First-principles data

Within r2SCAN meta-GGA, BeZnGe₂N₄ in I-4, #82 is found to have a unit cell dimension a of 4.352 Å, a c-axis length of 8.648 Å, a mass density of 5.591 g/cm3, a ⟨d_NN⟩ of 1.842 Å, a min. Be–1NN distance of 1.801 Å and a maximum first-shell Be–neighbour separation r_max of 1.801 Å.

AlAsO₄ in Cmcm, #63 was studied in HSE06 hybrid DFT, where its unit cell dimension a equals 5.304 Å, its b lattice parameter equals 7.910 Å, its c-axis length equals 6.037 Å, its mass density equals 4.351 g/cm3 and its ⟨d_NN⟩ equals 1.706 Å. In the lab, AlAsO4 (P3121) shows a density of 3.25 g/cm³.

Sr₂ZnO₃ in Pnma, #62 (-1% biaxial strain in the (100) plane) was studied in r2SCAN meta-GGA, where its unit cell dimension a equals 7.286 Å, its b lattice parameter equals 3.451 Å, its c-axis length equals 13.78 Å, its mass density equals 5.535 g/cm3, its ⟨d_NN⟩ equals 2.163 Å and its min. O–1NN distance equals 1.965 Å.

Within r2SCAN meta-GGA, ordered Sn₀.₇₅Si₀.₂₅O₂ in Immm, #71 is found to have a unit cell dimension a of 6.139 Å, a b lattice parameter of 6.540 Å, a c-axis length of 6.557 Å, a mass density of 6.462 g/cm3 and a ⟨d_NN⟩ of 1.899 Å.

Ti3C2N in P-3m1 (+2.4% uniaxial strain along [1-100]) was studied in r2SCAN meta-GGA, where its unit cell dimension a equals 3.087 Å, its c-axis length equals 7.419 Å, its mass density equals 4.997 g/cm3, its ⟨d_NN⟩ equals 2.135 Å, its min. N–1NN distance equals 2.157 Å and its maximum first-shell N–neighbour separation r_max equals 2.204 Å.

Within r2SCAN meta-GGA, KAgZrF₆ in P312, #149 (at 5 GPa) is found to have a unit cell dimension a of 6.036 Å, a c-axis length of 4.454 Å, a mass density of 4.161 g/cm3, a ⟨d_NN⟩ of 2.108 Å, a min. Ag–1NN distance of 2.409 Å and a maximum first-shell Ag–neighbour separation r_max of 2.409 Å.

Hf₂N₂Se in P6₃/mmc, #194 (+1.5% biaxial strain in the (0001) plane) was studied in HSE06 hybrid DFT, where its unit cell dimension a equals 3.669 Å, its c-axis length equals 13.04 Å, its mass density equals 10.14 g/cm3, its ⟨d_NN⟩ equals 2.290 Å, its min. N–1NN distance equals 2.136 Å and its maximum first-shell N–neighbour separation r_max equals 2.157 Å.

Within r2SCAN meta-GGA, hcp Ru in P63/mmc (+3% uniaxial strain along [0001]) is found to have a unit cell dimension a of 2.686 Å, a c-axis length of 4.397 Å, a mass density of 12.22 g/cm3, a ⟨d_NN⟩ of 2.686 Å, a min. Ru–1NN distance of 2.686 Å and a maximum first-shell Ru–neighbour separation r_max of 2.690 Å. In experiments on unstrained Ru (hcp, P63/mmc), the density is 12.41 g/cm³ (298 K). In experiments on unstrained Ru (hex, P63/mmc), a = 2.7 Å.

PtSi2 in Fm-3m was studied in r2SCAN meta-GGA, where its unit cell dimension a equals 5.764 Å, its mass density equals 8.713 g/cm3, its ⟨d_NN⟩ equals 2.496 Å and its average bond length from Pt to its 8 closest atoms equals 2.496 Å.

KAuS3 in C2/c was studied in HSE06 hybrid DFT, where its unit cell dimension a equals 6.460 Å, its b lattice parameter equals 12.44 Å, its c-axis length equals 7.515 Å, its mass density equals 3.697 g/cm3, its ⟨d_NN⟩ equals 2.351 Å and its lattice angle β of the conventional cell equals 98.89 degrees.

MoN2 in P63/mmc (+2.4% uniaxial strain along [1-100]) was studied in r2SCAN meta-GGA, where its unit cell dimension a equals 2.963 Å, its c-axis length equals 7.699 Å, its mass density equals 7.142 g/cm3, its ⟨d_NN⟩ equals 1.618 Å, its min. N–1NN distance equals 1.382 Å and its maximum first-shell N–neighbour separation r_max equals 1.382 Å.

NiPdZn₂As₂ in P-4m2, #115 was studied in r2SCAN meta-GGA, where its unit cell dimension a equals 4.003 Å, its c-axis length equals 6.019 Å, its mass density equals 7.674 g/cm3, its ⟨d_NN⟩ equals 2.448 Å, its min. Ni–1NN distance equals 2.412 Å and its maximum first-shell Ni–neighbour separation r_max equals 2.445 Å.